Al3Ta (#139), D022 structure, shear on (001) along [010] at a constant hydrostatic tension of 2 GPa, all other stress components relaxed, stress and strain measured from the hydrostatic state by r2SCAN (remark: past the first instability in r2SCAN) => d(Ta–Al) of the most stretched bond at shear strain γ = 21% 3.338 Å, d(Ta–Al) of the most stretched bond at shear strain γ = 24.5% 3.436 Å, d(Ta–Al) of the most stretched bond at shear strain γ = 28% 3.539 Å, d(Ta–Al) of the most stretched bond at shear strain γ = 29.7% 3.592 Å, d(Ta–Al) of the most stretched bond at shear strain γ = 31.5% 3.645 Å, d(Ta–Al) of the most stretched bond at shear strain γ = 33.2% 3.702 Å